First-principles data

| Formula | Space group | Functional | Result |
|---|---|---|---|
| GaRbO₂ | Pbca, No. 61 | HSE06 | calculated smallest valence-to-conduction band separation at the same k-point 4.90 eV |
| FeTa₄P | P4/mcc, No. 124 | PBEsol | total magnetic moment per atom 0.0 Bohr magnetons per atom |